{"compound": "MgAuGa", "space_group": "F-43m", "method": "r²SCAN", "density of electronic states g(E) within roughly 0.2 eV on either side of the Fermi level [states/eV per atom]": 0.373, "average Fermi velocity [10⁵ m/s]": 10.69}
{"compound": "Ni7Au", "space_group": "Fm-3m", "method": "SCAN", "density of electronic states g(E) within roughly 0.2 eV on either side of the Fermi level [states/eV per atom]": 0.904, "spin polarization P close to the Fermi level [%]": -67.30, "maximum local spin moment [μ_B]": 0.821}
{"compound": "TiVGe", "space_group": "P4/nmm", "method": "HSE12", "density of electronic states g(E) within roughly 0.2 eV on either side of the Fermi level [states/eV per atom]": 0.399}
{"compound": "NbRh2Zn", "space_group": "I4/mmm", "method": "HSE06", "density of electronic states g(E) within roughly 0.2 eV on either side of the Fermi level [states/eV per atom]": 0.292, "average Fermi velocity [10⁵ m/s]": 7.033}
{"compound": "ScPdCuSn", "space_group": "F-43m", "method": "PBEsol", "density of electronic states g(E) within roughly 0.2 eV on either side of the Fermi level [states/eV per atom]": 0.365, "average Fermi velocity [10⁵ m/s]": 5.388, "Voigt–Reuss–Hill shear modulus [GPa]": 32.23, "E_VRH [GPa]": 89.19, "stiffness matrix element C11 [GPa]": 140.7, "stiffness matrix element C12 [GPa]": 121.2}
{"compound": "Nb2Os", "space_group": "P-3m1", "method": "LDA", "density of electronic states g(E) within roughly 0.2 eV on either side of the Fermi level [states/eV per atom]": 0.443}
{"compound": "ZrPtIn", "space_group": "F-43m", "method": "HSE06", "density of electronic states g(E) within roughly 0.2 eV on either side of the Fermi level [states/eV per atom]": 1.583}
{"compound": "TiTa4Mo", "space_group": "C2/m", "system": "+0.75% uniaxial strain along [100]", "method": "GAM", "density of electronic states g(E) within roughly 0.2 eV on either side of the Fermi level [states/eV per atom]": 1.271}
{"compound": "Ta2TiMoP4", "space_group": "Pmm2", "method": "r²SCAN", "density of electronic states g(E) within roughly 0.2 eV on either side of the Fermi level [states/eV per atom]": 0.216}
{"compound": "MgScPtAu", "space_group": "F-43m", "method": "LDA", "density of electronic states g(E) within roughly 0.2 eV on either side of the Fermi level [states/eV per atom]": 0.472, "average Fermi velocity [10⁵ m/s]": 8.311, "Voigt–Reuss–Hill shear modulus [GPa]": 40.96, "E_VRH [GPa]": 111.6, "stiffness matrix element C11 [GPa]": 164.6, "stiffness matrix element C12 [GPa]": 121.0}
{"compound": "TiMoC", "space_group": "R-3m", "system": "on the lattice of TiNbC", "method": "HSE06", "density of electronic states g(E) within roughly 0.2 eV on either side of the Fermi level [states/eV per atom]": 0.631}
{"compound": "LaCuTe", "space_group": "P4/nmm", "method": "r²SCAN", "density of electronic states g(E) within roughly 0.2 eV on either side of the Fermi level [states/eV per atom]": 0.148}
{"compound": "Nb3Zn2", "space_group": "I4/mmm", "method": "HSE06", "density of electronic states g(E) within roughly 0.2 eV on either side of the Fermi level [states/eV per atom]": 0.530}
{"compound": "Ru2PtNi", "space_group": "Pmmm", "method": "LDA", "density of electronic states g(E) within roughly 0.2 eV on either side of the Fermi level [states/eV per atom]": 1.427, "average Fermi velocity [10⁵ m/s]": 2.988}
{"compound": "RhPdCu6", "space_group": "P4/mmm", "method": "HSE06", "remark": "doubtful", "density of electronic states g(E) within roughly 0.2 eV on either side of the Fermi level [states/eV per atom]": 0.358}
{"compound": "Ru2GeAl", "space_group": "P4/mmm", "system": "on the lattice of Ru2GeSn", "method": "optB86b-vdW", "density of electronic states g(E) within roughly 0.2 eV on either side of the Fermi level [states/eV per atom]": 0.655, "average Fermi velocity [10⁵ m/s]": 4.035}